AgAuSe [Cmcm], elements: metals by r2SCAN → ΔE for the lowest-energy site swap of two unlike atoms 0.20 eV
C15b ZrNi5 by r2SCAN → ΔE for the lowest-energy site swap of two unlike atoms 2.25 eV
YGaS3 [Ama2] by r2SCAN+rVV10 → ΔE for the lowest-energy site swap of two unlike atoms 1.25 eV
LiTlTe [P4/nmm], elements: metals by r2SCAN+rVV10 (remark: another defect is cheaper) → ΔE for the lowest-energy site swap of two unlike atoms 1.18 eV
Ti4Al3C6 [P63/mmc] by r2SCAN → ΔE for the lowest-energy site swap of two unlike atoms 1.87 eV
BaAg3Al2 [Cmcm], elements: metals by r2SCAN → ΔE for the lowest-energy site swap of two unlike atoms 0.30 eV
BaYAgSe3 [Cmcm] by r2SCAN → ΔE for the lowest-energy site swap of two unlike atoms 1.97 eV
Fe2Pd6Cu [Fmmm] by r2SCAN → ΔE for the lowest-energy site swap of two unlike atoms 0.15 eV
Ba2Cu2HfSe5 [C2/m], elements: metals by HSE06 → ΔE for the lowest-energy site swap of two unlike atoms 1.15 eV
La4Pt3Te [P63/mmc] by r2SCAN → ΔE for the lowest-energy site swap of two unlike atoms 1.84 eV
Mg2HgZn2Se5 [I-4m2] by r2SCAN+rVV10 → ΔE for the lowest-energy site swap of two unlike atoms -0.04 eV
NaInSe2 [R-3m] by r2SCAN+rVV10 → ΔE for the lowest-energy site swap of two unlike atoms 1.28 eV
CdZn4Se5 [R3m], elements: metals by r2SCAN+rVV10 → ΔE for the lowest-energy site swap of two unlike atoms -0.19 eV
Ca3GaAs3 [Pnma] by r2SCAN → ΔE for the lowest-energy site swap of two unlike atoms 1.94 eV
KAgHfTe3 [P21/m] by r2SCAN+rVV10 (remark: another defect is cheaper) → ΔE for the lowest-energy site swap of two unlike atoms 1.73 eV
Ni2FeSe4 [C2/m] by r2SCAN → ΔE for the lowest-energy site swap of two unlike atoms 0.50 eV